Simulation summary

At the HSE06 level, the (001) surface of Ca2Fe7O11 (C2/m) (ending in CaO over O and Fe, from the bulk band edges) shows an electron affinity of 1.46 eV.
According to r²SCAN, a FeMg2BaH8(0001) slab (#164) (terminated by 3 H, with Mg beneath, from the bulk band edges) has an electron affinity of 2.51 eV.